Simulation summary

[r2SCAN shifted to the HSE06 gap] beta-PtO2 (space group Pnnm): long-wavelength refractive index = 3.22, high-frequency dielectric constant ε∞ = 10.4, index of refraction n for 589 nm light = 4.31, birefringence Δn at long wavelengths = 0.096, 589 nm birefringence = 0.268, energy at which direct absorption first reaches 1 per micrometre = 2.18 eV
[r2SCAN shifted to the HSE06 gap] BiCdNpO6 (space group P-31c, trigonal): long-wavelength refractive index = 2.40, high-frequency dielectric constant ε∞ = 5.77, index of refraction n for 589 nm light = 2.59, birefringence Δn at long wavelengths = 0.048, 589 nm birefringence = 0.032, energy at which direct absorption first reaches 1 per micrometre = 2.84 eV
[r2SCAN shifted to the HSE06 gap] AcNb2O8Rb3 (space group P-3m1, trigonal): long-wavelength refractive index = 1.76, high-frequency dielectric constant ε∞ = 3.10, index of refraction n for 589 nm light = 1.79, birefringence Δn at long wavelengths = 0.059, 589 nm birefringence = 0.062, Abbe number = 39
[r2SCAN+rVV10 shifted to the HSE06 gap] C18H17NO4 (space group P21, monoclinic): long-wavelength refractive index = 1.80, high-frequency dielectric constant ε∞ = 3.22, index of refraction n for 589 nm light = 1.89, birefringence Δn at long wavelengths = 0.153, 589 nm birefringence = 0.252, Abbe number = 9.2
[r2SCAN+rVV10 shifted to the HSE06 gap] NpRb3Te6Y2 (space group C2/m, monoclinic): long-wavelength refractive index = 2.39, high-frequency dielectric constant ε∞ = 5.72, index of refraction n for 589 nm light = 2.65, birefringence Δn at long wavelengths = 0.184, 589 nm birefringence = 0.374, energy at which direct absorption first reaches 1 per micrometre = 2.30 eV
[r2SCAN+rVV10 shifted to the HSE06 gap] Cl2I4Tl2Zr (space group C2/m, monoclinic): long-wavelength refractive index = 2.32, high-frequency dielectric constant ε∞ = 5.38, index of refraction n for 589 nm light = 2.50, birefringence Δn at long wavelengths = 0.095, 589 nm birefringence = 0.155, energy at which direct absorption first reaches 1 per micrometre = 2.86 eV
[r2SCAN shifted to the HSE06 gap] Ca2O16Ti7 (space group R-3, rhombohedral): long-wavelength refractive index = 2.33, high-frequency dielectric constant ε∞ = 5.42, index of refraction n for 589 nm light = 2.41, birefringence Δn at long wavelengths = 0.082, 589 nm birefringence = 0.096, Abbe number = 21
[r2SCAN shifted to the HSE06 gap+SOC] Ag2Bi3LiS6 (space group C2/m, monoclinic): long-wavelength refractive index = 3.81, high-frequency dielectric constant ε∞ = 14.5, index of refraction n for 589 nm light = 4.61, birefringence Δn at long wavelengths = 0.267, 589 nm birefringence = 0.187, energy at which direct absorption first reaches 1 per micrometre = 1.39 eV
[r2SCAN shifted to the HSE06 gap] HMg2P (space group R-3m, rhombohedral): long-wavelength refractive index = 2.19, high-frequency dielectric constant ε∞ = 4.79, index of refraction n for 589 nm light = 2.32, birefringence Δn at long wavelengths = 0.209, 589 nm birefringence = 0.266, Abbe number = 13
[r2SCAN shifted to the HSE06 gap] cesium tetraperoxotantalate (Cs3Ta(O2)4) (space group I-42m, tetragonal): long-wavelength refractive index = 1.69, high-frequency dielectric constant ε∞ = 2.86, index of refraction n for 589 nm light = 1.71, birefringence Δn at long wavelengths = 0.079, 589 nm birefringence = 0.081, Abbe number = 56
[r2SCAN+rVV10 shifted to the HSE06 gap] CdCsPmTe3 (space group Cmcm, orthorhombic): long-wavelength refractive index = 2.55, high-frequency dielectric constant ε∞ = 6.48, index of refraction n for 589 nm light = 2.86, birefringence Δn at long wavelengths = 0.153, 589 nm birefringence = 0.308, energy at which direct absorption first reaches 1 per micrometre = 2.29 eV
[r2SCAN shifted to the HSE06 gap] Li8Nb2O9 (space group P-1, triclinic): long-wavelength refractive index = 1.93, high-frequency dielectric constant ε∞ = 3.71, index of refraction n for 589 nm light = 1.97, birefringence Δn at long wavelengths = 0.030, 589 nm birefringence = 0.035, Abbe number = 32
[r2SCAN shifted to the HSE06 gap] NaO6RbTa2 (space group P4/mmm, tetragonal): long-wavelength refractive index = 2.11, high-frequency dielectric constant ε∞ = 4.44, index of refraction n for 589 nm light = 2.18, birefringence Δn at long wavelengths = 0.003, 589 nm birefringence = 0.004, Abbe number = 22
[r2SCAN+rVV10 shifted to the HSE06 gap] At2CaH (space group P-1, triclinic): long-wavelength refractive index = 2.00, high-frequency dielectric constant ε∞ = 4.00, index of refraction n for 589 nm light = 2.07, birefringence Δn at long wavelengths = 0.041, 589 nm birefringence = 0.048, Abbe number = 20
[r2SCAN+U shifted to the HSE06 gap] F3Fe2O (space group Amm2, orthorhombic): long-wavelength refractive index = 1.81, high-frequency dielectric constant ε∞ = 3.26, index of refraction n for 589 nm light = 1.88, birefringence Δn at long wavelengths = 0.208, 589 nm birefringence = 0.273, energy at which direct absorption first reaches 1 per micrometre = 3.22 eV
[r2SCAN+rVV10 shifted to the HSE06 gap] Cl4NaU (space group C2/m, monoclinic): long-wavelength refractive index = 1.77, high-frequency dielectric constant ε∞ = 3.15, index of refraction n for 589 nm light = 1.92, birefringence Δn at long wavelengths = 0.101, 589 nm birefringence = 0.290, energy at which direct absorption first reaches 1 per micrometre = 2.22 eV
[r2SCAN+U+rVV10 shifted to the HSE06 gap] nickel hydrazinium sulfate (Ni(N2H5)2(SO4)2) (space group P-1, triclinic): long-wavelength refractive index = 1.63, high-frequency dielectric constant ε∞ = 2.66, index of refraction n for 589 nm light = 1.64, birefringence Δn at long wavelengths = 0.016, 589 nm birefringence = 0.016, Abbe number = 73
[r2SCAN+U shifted to the HSE06 gap] Cr2O6TiZn (space group R3, rhombohedral): long-wavelength refractive index = 2.22, high-frequency dielectric constant ε∞ = 4.91, index of refraction n for 589 nm light = 2.29, birefringence Δn at long wavelengths = 0.057, 589 nm birefringence = 0.061, Abbe number = 24
[r2SCAN+U shifted to the HSE06 gap] B3O9Sr3V (space group R-3, rhombohedral): long-wavelength refractive index = 1.75, high-frequency dielectric constant ε∞ = 3.06, index of refraction n for 589 nm light = 1.77, birefringence Δn at long wavelengths = 0.023, 589 nm birefringence = 0.026, Abbe number = 55
[r2SCAN+rVV10 shifted to the HSE06 gap] La3PS6 (space group Cmc21, orthorhombic): long-wavelength refractive index = 2.44, high-frequency dielectric constant ε∞ = 5.97, index of refraction n for 589 nm light = 2.62, birefringence Δn at long wavelengths = 0.054, 589 nm birefringence = 0.038, energy at which direct absorption first reaches 1 per micrometre = 2.78 eV
[r2SCAN shifted to the HSE06 gap] O14Sr5W3 (space group Cc, monoclinic): long-wavelength refractive index = 2.04, high-frequency dielectric constant ε∞ = 4.17, index of refraction n for 589 nm light = 2.10, birefringence Δn at long wavelengths = 0.066, 589 nm birefringence = 0.075, Abbe number = 25
[r2SCAN+rVV10 shifted to the HSE06 gap] C26H16F8P2 (space group P-1, triclinic): long-wavelength refractive index = 1.79, high-frequency dielectric constant ε∞ = 3.21, index of refraction n for 589 nm light = 1.84, birefringence Δn at long wavelengths = 0.232, 589 nm birefringence = 0.267, Abbe number = 21
[r2SCAN+U+rVV10 shifted to the HSE06 gap] Br8NaSn2V (space group P2/m, monoclinic): long-wavelength refractive index = 2.21, high-frequency dielectric constant ε∞ = 4.87, index of refraction n for 589 nm light = 2.34, birefringence Δn at long wavelengths = 0.139, 589 nm birefringence = 0.197, energy at which direct absorption first reaches 1 per micrometre = 1.88 eV
[r2SCAN shifted to the HSE06 gap] O9Ra3Sc4 (space group R-3m, rhombohedral): long-wavelength refractive index = 2.03, high-frequency dielectric constant ε∞ = 4.12, index of refraction n for 589 nm light = 2.07, birefringence Δn at long wavelengths = 0.067, 589 nm birefringence = 0.075, Abbe number = 37
[r2SCAN shifted to the HSE06 gap] Ag3Rh(PO4)2 (space group C2/m): long-wavelength refractive index = 2.02, high-frequency dielectric constant ε∞ = 4.07, index of refraction n for 589 nm light = 2.08, birefringence Δn at long wavelengths = 0.039, 589 nm birefringence = 0.050, Abbe number = 22
[r2SCAN+rVV10 shifted to the HSE06 gap] Cd2Cl3F (space group C2/m, monoclinic): long-wavelength refractive index = 1.74, high-frequency dielectric constant ε∞ = 3.02, index of refraction n for 589 nm light = 1.77, birefringence Δn at long wavelengths = 0.028, 589 nm birefringence = 0.030, Abbe number = 40
[r2SCAN shifted to the HSE06 gap+SOC] rock-salt strontium polonide: long-wavelength refractive index = 2.60, high-frequency dielectric constant ε∞ = 6.78, index of refraction n for 589 nm light = 3.15, energy at which direct absorption first reaches 1 per micrometre = 1.76 eV, computed absorption onset relative to the band gap = 0.31 eV, energy at which direct absorption first reaches 10 per micrometre = 2.31 eV
[r2SCAN shifted to the HSE06 gap] CuF6LiRa (space group P312, trigonal): long-wavelength refractive index = 1.56, high-frequency dielectric constant ε∞ = 2.43, index of refraction n for 589 nm light = 1.59, birefringence Δn at long wavelengths = 0.010, 589 nm birefringence = 0.011, Abbe number = 26
[r2SCAN+rVV10 shifted to the HSE06 gap] RaHoAgS3 (space group C2/m): long-wavelength refractive index = 2.42, high-frequency dielectric constant ε∞ = 5.83, index of refraction n for 589 nm light = 2.58, birefringence Δn at long wavelengths = 0.024, 589 nm birefringence = 0.081, energy at which direct absorption first reaches 1 per micrometre = 2.67 eV
[r2SCAN+rVV10 shifted to the HSE06 gap] BrClHg2 (space group I4mm, tetragonal): long-wavelength refractive index = 2.31, high-frequency dielectric constant ε∞ = 5.35, index of refraction n for 589 nm light = 2.46, birefringence Δn at long wavelengths = 0.578, 589 nm birefringence = 0.730, Abbe number = 12
[r2SCAN shifted to the HSE06 gap+SOC] Cl9Mg2SnTl3 (space group P-3m1, trigonal): long-wavelength refractive index = 1.97, high-frequency dielectric constant ε∞ = 3.87, index of refraction n for 589 nm light = 2.03, birefringence Δn at long wavelengths = 0.015, 589 nm birefringence = 0.015, Abbe number = 21
[r2SCAN+rVV10 shifted to the HSE06 gap] Li2PbCeCl8 (space group P-1): long-wavelength refractive index = 1.89, high-frequency dielectric constant ε∞ = 3.55, index of refraction n for 589 nm light = 2.01, birefringence Δn at long wavelengths = 0.130, 589 nm birefringence = 0.236, energy at which direct absorption first reaches 1 per micrometre = 2.39 eV